Computed values

According to r²SCAN on r²SCAN+rVV10 geometries, a surface Zn atom (bonded to 4 O; 2.6 Å below the adsorbate-free surface's top heavy atom) beside intact adsorbed HF on OH-terminated amorphous InGaZnO4 (6.9 OH nm⁻²) (coverage 0.86 × 10¹⁴ cm⁻²) (remark: one small patch, and a learned potential made the glass; the surface is metastable, as it has a lower form; at best metastable, as a reacted form is lower; a bond of the surface opens) has a Bader charge of Zn (ground state) of 1.30 e and a Bader charge of Zn (with the core hole, counting its charge) of 1.90 e.